DFT results

Calculations on tantalum diselenide (space group R3m, #160) (at 6 GPa) with optB88-vdW yield a density of states within about 0.2 eV of the Fermi level of 0.827 states/eV per atom and a mean Fermi velocity of 2.726 10⁵ m/s.